{"compound": "β-carborundum", "system": "point defect Au_Si, N↑ − N↓ equivalent to 1 μB at q = +2 and 2 μB at q = +1", "method": "DD-r2SCAN", "remark": "such values missed their lab check", "emission width at 0 K (electron capture at charge +2) [eV]": 0.31}
{"compound": "Nb interstitial in hydrogenated amorphous silicon nitride (a-SiN:H, 20 at.% H)", "system": "energetically preferred site of each cell, arithmetic mean over cells", "method": "HSE06 on r2SCAN geometries", "remark": "not checked against measurements; the glass is a bond-switching model; the guest binds to a flaw of the glass in some cells", "transition level above valence band (+4/+3) [eV]": 0.33, "transition level above valence band (+3/+2) [eV]": 1.28}